Simulation summary

Compound	Space group	Method	Calculated energy gap [eV]	experimental value
GaN	P42/mnm	TASK	3.17	GaN (hexagonal): band gap 3.4 eV (298 K, direct, approximate)